Q: What does MS1 give for Al₄Ga₂Sb₅P in P3m1, trigonal?
A: The hole effective mass (harmonic mean over directions) is 0.157 m0 and the 50th-percentile optical transition energy is 3.857 eV.

Task: estimate the r2SCAN result for Al₂Ga₃In₂P₇ in R3m, rhombohedral (-1.5% uniaxial strain along [1-100]).
Answer: hole effective mass (harmonic mean over directions) 0.329 m0, E(ε) − E(0) 1.940 meV atom⁻¹ and σ (uniaxial, tension positive) -1.869 GPa

Task: estimate the LDA result for C₄H₅BrN₂O in P1̄, triclinic.
Answer: hole effective mass (harmonic mean over directions) 3.138 m0

Task: estimate the r2SCAN+D4 result for hexalithium uranate in R3̄m, rhombohedral (+3% biaxial strain in the (0001) plane, other dimensions held) (remark: doubtful).
Answer: hole effective mass (harmonic mean over directions) 2.590 m0

Task: estimate the N12 result for BiLaZn₂O₆ in R3̄, rhombohedral (+5.4% shear strain between [11-20] and [1-100]) (remark: doubtful).
Answer: hole effective mass (harmonic mean over directions) 1.698 m0

Q: What does PBEsol give for CsKPH5 in Cm?
A: The hole effective mass (harmonic mean over directions) is 1.669 m0.

Q: What does LDA give for Rb2NaP in P63/mmc (remark: doubtful)?
A: The hole effective mass (harmonic mean over directions) is 1.043 m0.

Q: What does vdW-DF3-opt1 give for C₄H₁₂F₄O₂Te₂Sn₂ in P1̄, triclinic?
A: The hole effective mass (harmonic mean over directions) is 3.515 m0.